Simulation summary

TaWMo$_{2}$Se$_{8}$ (Pmm2, No. 25), neutral selenium vacancy (site 1 of 4), 24 atoms per supercell, pure elements as reference; LDA (remark: doubtful: it includes the strain energy of another functional's geometry); defect formation enthalpy ΔH$_{f}$ 3.54 eV
NbNi3 (Pmmn), (100) surface, 8.4 Å film; r²SCAN; calculated electronic band gap 0.00 eV
PbSiGe$_{2}$(11-20) slab (R3m, No. 160), t$_{film}$ = 6.2 Å; PET-MAD-S 1.6 (machine-learned potential); E$_{surf}$ 0.74 J/m²
ordered AlP$_{0.25}$As$_{0.5}$Sb$_{0.25}$ (P3m1, No. 156), neutral arsenic vacancy (site 1 of 2), supercell size: 32 atoms; PBE+D3(BJ) (remark: doubtful); net spin magnetic moment per cell 0.140 μB; maximum site-projected spin moment 0.007 μB